First-principles data

At the harmonic transition-state theory on rev-vdW-DF2 level, the conversion of MoNCl* and H* to MoN* and HCl* on the mixed Mo–N termination of β-Mo2N(001) (remark: this method missed its lab check on barriers; probably too high; only an estimate, as no saddle converged) shows a log₁₀(k1/s⁻¹), forward step, per site with θ = 1 for each adsorbed reactant, T = 200 °C of -29.6, a log₁₀(k1/s⁻¹), forward step, per site with θ = 1 for each adsorbed reactant, T = 300 °C of -22.0, a log₁₀(k1/s⁻¹), forward step, per site with θ = 1 for each adsorbed reactant, T = 400 °C of -16.6 and a log10 of the reverse reaction rate per site in s⁻¹ at unit coverages and 300 °C of -0.1.

According to hybrid DFT (HSE06), Cr_W in free-standing monolayer 2H-WS2 (remark: such values missed their lab check) has a (+/0) charge transition level above the VBM of -0.18 eV, a (+/0) charge transition level below the CBM of 2.54 eV, an absolute (+1/0) transition level (vacuum level = 0) of -6.30 eV, a (0/−) charge transition level above the VBM of 1.79 eV, a (0/−) charge transition level below the CBM of 0.58 eV and an absolute (0/-1) transition level (vacuum level = 0) of -4.33 eV.

According to DFT (r2SCAN), wurtzite Al0.67Sc0.33N with B on 16.7% of the cation sites ((0001) film at -3% biaxial strain, one quasi-random Al24Sc16B8N48 cell) (remark: the same calculation in r2SCAN+rVV10 missed its lab check) has an ε∞ (E ⊥ c) of 5.29 and an ε∞,∥ of 5.34.

According to a collision-limit estimate on PBE0-D3(BJ) with Lindemann falloff, the gas-phase reaction SiI(CH3)3 → SiI(CH3)2 + CH3 (remark: not checked against measurements) has a lg(k_upper / s⁻¹) at 300 °C, 100 Pa of N2 of -14.3.

According to r2SCAN with HSE06 band edges, Au_i in wurtzite ZnO (remark: a lower state may be missing; a further charge may be stable) has a max. stable charge state q of 1 e and a lowest stable net charge of 0.00 e.

At the r2SCAN+rVV10 level, one Kr atom in amorphous SiO2 containing one OH for every six silicon atoms (simulated as Si36O75H6) (bottleneck site of one supercell, within a ring formed by 10 Si and 10 O atoms, centred 0.55 Å from the closest atom of the undistorted network, shortest contact Kr···H = 2.52 Å) (remark: not checked against measurements; the glass is a bond-switching model) shows a bottleneck energy of the easiest permeation path through the glass, relative to the permeant in vacuum of 2.22 eV, a migration energy Em (deepest site to the peak of the lowest-barrier path across the glass) of 2.51 eV and a ZPE correction to the permeation barrier of 0.02 eV.

According to rev-vdW-DF2, CH3C(CH2)(CH3)N(a) → CH3C(CH2)CH3(a) + N(a) on the Si-terminated (112) face of the tetragonal polymorph of WSi2 (remark: this method missed its lab check) has an activation energy (Ea) relative to the adsorbed reactant state of 0.71 eV.

At the HSE06 ΔSCF on r2SCAN geometries level, Ti_Ga in InGaZnO4 (indium gallium zinc oxide) (P2/m, #10) (Ga and Zn ordered in rows, charge +1, atom: Ga with 4 O at 1.87 to 1.88 Å, 3.2 Å from the defect) (remark: such values missed their lab check, which had only other elements) shows a Ga 2p core-level binding energy shift from the defect-free crystal of 0.52 eV.